Simulation summary

According to DFT (r2SCAN), Ba3SbN in Imma (no spin) has a volume of 33.5 Å³/atom.